tetragonal potassium tetrafluoroaurate(III) (KAuF$_{4}$) (P4/mcc) | DFT-r2SCAN | formation enthalpy: -1.9 eV per atom
CsCl-type ZrZn | r2SCAN+rVV10 | formation enthalpy: -0.3 eV per atom
chalcopyrite ZnGeP2 (I-42d) | DFT-r2SCAN | formation enthalpy: -0.3 eV per atom; vs measured: formation enthalpy -96.7 kJ/mol
monoclinic SrFe$_{2}$F$_{6}$ (C2/c) | r2SCAN+U | formation enthalpy: -3.1 eV per atom
rhombohedral InAl(BO$_{3}$)$_{2}$ (R$\bar{3}$) | DFT-r2SCAN | formation enthalpy: -2.6 eV per atom
rhombohedral Rh$_{2}$Cu$_{5}$ (R$\bar{3}$m) | DFT-r2SCAN | formation enthalpy: 0.0 eV per atom
EuMo6S8 (R-3) | DFT-PBE | formation enthalpy: -0.9 eV per atom
CaYAlO4 (C2/m) | DFT-r2SCAN | formation enthalpy: -3.5 eV per atom
CsFeSeF (Ima2) | DFT-r2SCAN | formation enthalpy: -1.5 eV per atom
monoclinic Ba$_{4}$Fe$_{4}$O$_{9}$F$_{2}$ (C2) | DFT-r2SCAN | formation enthalpy: -2.5 eV per atom
orthorhombic Li$_{2}$Y$_{3}$CuGe$_{3}$ (Amm2) | DFT-PBEsol | formation enthalpy: -0.8 eV per atom
W3BC4 (R3m) | DFT-PBE | formation enthalpy: 0.2 eV per atom
orthorhombic RbCuZnF$_{6}$ (Imma) | DFT-r2SCAN | formation enthalpy: -2.3 eV per atom
tetragonal Sc$_{2}$Rh$_{5}$BeB$_{2}$ (P4/mbm) | DFT-PBE | formation enthalpy: -0.8 eV per atom
Li6Ca3Mg2O8 (R-3m) | DFT-r2SCAN | formation enthalpy: -2.5 eV per atom
orthorhombic ErMo$_{2}$Al$_{3}$Si (Fmm2) | DFT-r2SCAN | formation enthalpy: -0.4 eV per atom
tetragonal Sr$_{2}$GaO$_{3}$Cl (P4/nmm), no spin | r2SCAN+U | formation enthalpy: -2.8 eV per atom
triclinic Ag$_{2}$ZrGe$_{2}$O$_{7}$ (P$\bar{1}$) | DFT-r2SCAN | formation enthalpy: -1.9 eV per atom
CsSrCl3 (R-3c) | r2SCAN+rVV10 | formation enthalpy: -2.7 eV per atom
monoclinic NbSe$_{2}$Br$_{2}$ (C2/m) | rev-vdW-DF2 | formation enthalpy: -0.8 eV per atom
NP-LaPtSn | DFT-r2SCAN | formation enthalpy: -1.1 eV per atom
tetragonal Cs$_{2}$LiMoF$_{5}$ (P4/mmm) | r2SCAN+U | formation enthalpy: -2.7 eV per atom
orthorhombic SrMnHf$_{2}$O$_{6}$ (Pmn2$_{1}$) | r2SCAN+U | formation enthalpy: -3.4 eV per atom
orthorhombic CuBS$_{2}$ (C222) | DFT-r2SCAN | formation enthalpy: -0.4 eV per atom